First-principles data

[PBEsol] V5Al [C2/m, no. 12], niobium substituting for vanadium (site 1 of 3), 1 out of 20: density of states N(E) averaged over approximately EF ± 0.4 eV = 1.080 states/eV per atom
[PBEsol] Mg2IrZn2 [C2/c, no. 15], indium substituting for zinc, 1 out of 12: density of states N(E) averaged over approximately EF ± 0.4 eV = 0.350 states/eV per atom
[r²SCAN] 9R-BaRuO3 [R-3m], Bi substituting for Ba (site 2 of 2), 1 in 6: density of states N(E) averaged over approximately EF ± 0.4 eV = 0.530 states/eV per atom
[rev-vdW-DF2] Fe2Pt2PdNi3 [P4mm], neutral Ni vacancy (next to 4 Fe, 4 Ni and 4 Pt), 32-atom cell: density of states N(E) averaged over approximately EF ± 0.4 eV = 1.022 states/eV per atom, spin polarization ratio near the Fermi energy = -55.14 %, net spin magnetic moment per cell = 35.11 Bohr magnetons, highest spin moment of any atom = 3.036 Bohr magnetons
[r2SCAN+SOC] Hf2PtAl2 [P4/mbm]: density of states N(E) averaged over approximately EF ± 0.4 eV = 0.351 states/eV per atom
[HSE06] Ba2CuO3 [Immm, no. 71], molybdenum substituting for copper, 1 out of 5: density of states N(E) averaged over approximately EF ± 0.4 eV = 0.056 states/eV per atom
[r2SCAN+SOC] Ru3NiAl4 [Pmmm, no. 47]: density of states N(E) averaged over approximately EF ± 0.4 eV = 0.518 states/eV per atom
[LDA] Cr3GeC [Cmcm, no. 63]: density of states N(E) averaged over approximately EF ± 0.4 eV = 1.027 states/eV per atom, spin polarization ratio near the Fermi energy = 4.83 %, highest spin moment of any atom = 0.834 Bohr magnetons
[r²SCAN] Ta9Zn2Pd25 [Cm, no. 8], dopants close together: density of states N(E) averaged over approximately EF ± 0.4 eV = 0.428 states/eV per atom, E_int of the pair (< 0 for attraction) = 0.455 eV
[HSE06] HfNi6Si4 [P-6m2], neutral Si vacancy (9-fold site), 33-atom cell (remark: doubtful: the average over energy may be far from the value at the Fermi level itself, and can even change the other way): density of states N(E) averaged over approximately EF ± 0.4 eV = 0.352 states/eV per atom
[v2-sregTM] V4GaC3 [P63/mmc], S substituting for C (site 1 of 2), 5.56% S: density of states N(E) averaged over approximately EF ± 0.4 eV = 0.477 states/eV per atom
[optB86b-vdW] YbAgBi [P63mc, no. 186] (remark: doubtful): density of states N(E) averaged over approximately EF ± 0.4 eV = 0.119 states/eV per atom